Calculated properties

crystal, symmetry, case, method, result
Zr2O, "P-31m, #162", -, r²SCAN, ρ(300 K) for 8 nm × 8 nm wire from r2SCAN 40.6 μΩ·cm
TlPbTa2O5F3, P21/c, -, HSE, calculated band gap 4.09 eV
zinc thioaluminate, "I-4, #82", -, "r2SCAN, quasi-harmonic to first order", mean linear thermal expansion coefficient at room temperature from r2SCAN 6.8 ×10⁻⁶ K⁻¹; r2SCAN average linear TEC in the range 300–1000 K 7.8 ×10⁻⁶ K⁻¹; average Grüneisen parameter at room temperature (r2SCAN) 0.62; isochoric temperature derivative of pressure at room temperature from r2SCAN 1.04 MPa/K
spinel zinc cobaltite, -, temperature: 300, r²SCAN, r2SCAN BTE lattice thermal conductivity along c at room temperature 57.73 W/(m K)
ScGaO3, "Pna21, #33", -, "r2SCAN, of the electrons alone, at long wavelengths", birefringence Δn 0.057; index of refraction (n) 2.007
KLiZnSbP, "P4/nmm, #129", (100)-oriented surface, r2SCAN+rVV10, γ_surf 0.44 J m-2
Li2NiAl4, "Cmcm, #63", -, r²SCAN, incompressibility 71 GPa
GeSbTe3, "P-31m, #162", -, HSE, "calculated smallest direct band-gap energy Eg,dir 0.88 eV; calculated density 5.49 g cm⁻³; energy relative to competing phases -13 meV/atom"